DFT results

Task: estimate the HSE06+D3(BJ) result for Nb6Si3S3Te2Se [No. 157] (remark: doubtful: it includes the strain energy of another functional's geometry).
Answer: mixing energy relative to Nb2SiSTe and Nb2SiSSe in the P3m1 structure 1.453 meV atom⁻¹